Task: estimate the PBEsol result for a tungsten dopant on a barium site in trigonal barium silicide [P-3m1, #164] (1 in 9).
Answer: substitution energy E_sub 3.97 eV

Task: estimate the BLYP result for Au substituting for In in rock-salt InP [Fm-3m] (1 in 27) (remark: doubtful: it includes the strain energy of another functional's geometry).
Answer: substitution energy E_sub 0.83 eV

Task: estimate the vdW-DF-C09 result for Cu substituting for Pd (next to 8 Pd and 4 Sc) in ScHfPd6 [P4/mmm] (1 in 24) (remark: doubtful: it includes the strain energy of another functional's geometry).
Answer: substitution energy E_sub 0.62 eV

Task: estimate the BEEF-vdW result for a lead dopant on an indium site in InAg3Au [R3m, #160] (1 in 7) (remark: doubtful: it includes the strain energy of another functional's geometry).
Answer: substitution energy E_sub 0.35 eV

Q: What does r²SCAN+rVV10 give for Zn substituting for Au in KAuSe [Cmcm] (1 in 8) (remark: doubtful: a missing or small moment may come from starting with too little spin, or none)?
A: The substitution energy E_sub is 1.32 eV.

Q: What does SevenNet-l3i5+D3(BJ) (machine-learned potential) give for a bromine dopant on a fluorine site (site 6 of 6) in ZnAs2F12 [P-1, #2] (1 in 36)?
A: The substitution energy E_sub is 2.33 eV.

Q: What does r²SCAN give for a sulfur dopant on a chlorine site in Ag2ClBr [I-42d, #122] (1 in 8)?
A: The substitution energy E_sub is 1.44 eV.

Q: What does r²SCAN give for a molybdenum dopant on a copper site in Cu3AsS4 [P-43m, #215] (1 in 12)?
A: The substitution energy E_sub is -0.06 eV.